Calculated properties

With r2SCAN, we obtain for an O atom (bonded to 3 In; to 3 In and 1 Zn without the defect; 3.10 Å from the defect) at an O vacancy holding one H (charge -1; as H on metal; the missing O was bonded to 1 In and 2 Zn; nearest metals Zn at 1.2 Å, In at 1.9 Å, Zn at 2.1 Å, Ga at 3.1 Å and Zn at 3.7 Å) in low-density amorphous InGaZnO4 (5.53 g/cm³) (remark: such values missed their lab check; a learned potential made the glass; metals trap two of the electrons, and in HSE06 such forms are almost never as stable as charge +1; includes a lasting rearrangement of the glass; the sign means little, as η is near 1) a quadrupole coupling C_Q of ¹⁷O of 4.36 MHz and a field-gradient asymmetry η of 0.92.